DFT results

Task: estimate the a fit to the RPA's screening (on r²SCAN's bands) result for α-BaZn$_2$P$_2$.
Answer: reciprocal screening length 1.26 Å⁻¹

Q: What does a fit to the RPA's screening (on r²SCAN's bands) give for Ag$_5$AsS$_4$Cl$_2$ (Amm2, no. 38)?
A: The reciprocal screening length is 1.29 Å⁻¹.

Q: What does a fit to the RPA's screening (on r²SCAN's bands) give for Cs2NaBiBr6 (Fm-3m)?
A: The reciprocal screening length is 1.14 Å⁻¹.

Q: What does a fit to the RPA's screening (on r²SCAN's bands) give for Sr$_3$Au$_2$O$_6$ (Pmmm, no. 47)?
A: The reciprocal screening length is 1.38 Å⁻¹.

Task: estimate the a fit to the RPA's screening (on r²SCAN's bands) result for CdI2-type SiS$_2$.
Answer: reciprocal screening length 1.32 Å⁻¹

Q: What does a fit to the RPA's screening (on r²SCAN's bands) give for Mg$_2$PoI$_2$ (R-3m, no. 166)?
A: The reciprocal screening length is 1.17 Å⁻¹.

Task: estimate the a fit to the RPA's screening (on r²SCAN's bands) result for Ba$_2$Sr$_2$Ti$_3$GeO$_{12}$ (Pn-3m, no. 224).
Answer: reciprocal screening length 1.44 Å⁻¹

Task: estimate the a fit to the RPA's screening (on r²SCAN's bands) result for K$_2$NaAlAs$_2$ (Ibam, no. 72).
Answer: reciprocal screening length 1.11 Å⁻¹

Task: estimate the a fit to the RPA's screening (on r²SCAN's bands) result for Sn$_3$O$_4$ (P2$_1$/c, no. 14).
Answer: reciprocal screening length 1.28 Å⁻¹

Task: estimate the a fit to the RPA's screening (on r²SCAN's bands) result for InAlN$_2$ (Pmc2$_1$, no. 26).
Answer: reciprocal screening length 1.36 Å⁻¹

Task: estimate the a fit to the RPA's screening (on r²SCAN's bands) result for KCdGeAs2 (#2).
Answer: reciprocal screening length 1.17 Å⁻¹

Q: What does a fit to the RPA's screening (on r²SCAN's bands) give for InGaN$_2$ (Pna2$_1$, no. 33)?
A: The reciprocal screening length is 1.36 Å⁻¹.

Task: estimate the a fit to the RPA's screening (on r²SCAN's bands) result for In2Al2Si3O10 (Fdd2).
Answer: reciprocal screening length 1.24 Å⁻¹

Task: estimate the a fit to the RPA's screening (on r²SCAN's bands) result for In3I2Cl (C2/m).
Answer: reciprocal screening length 1.13 Å⁻¹

Q: What does a fit to the RPA's screening (on r²SCAN's bands) give for KNa$_2$BN$_2$ (I4/mmm, no. 139)?
A: The reciprocal screening length is 1.27 Å⁻¹.

Task: estimate the a fit to the RPA's screening (on r²SCAN's bands) result for defect chalcopyrite HgIn$_2$Se$_4$.
Answer: reciprocal screening length 1.16 Å⁻¹

Task: estimate the a fit to the RPA's screening (on r²SCAN's bands) result for bismoclite (BiOCl).
Answer: reciprocal screening length 1.32 Å⁻¹

Task: estimate the a fit to the RPA's screening (on r²SCAN's bands) result for CsAu (Pm-3m, no. 221).
Answer: reciprocal screening length 1.16 Å⁻¹

Task: estimate the a fit to the RPA's screening (on r²SCAN's bands) result for Na$_4$IBr$_3$ (Pm-3m, no. 221).
Answer: reciprocal screening length 1.15 Å⁻¹

Task: estimate the a fit to the RPA's screening (on r²SCAN's bands) result for NaI$_3$Br$_3$ (P1, no. 1).
Answer: reciprocal screening length 1.12 Å⁻¹

Task: estimate the a fit to the RPA's screening (on r²SCAN's bands) result for Na2Li2CaP2 (R-3m).
Answer: reciprocal screening length 1.13 Å⁻¹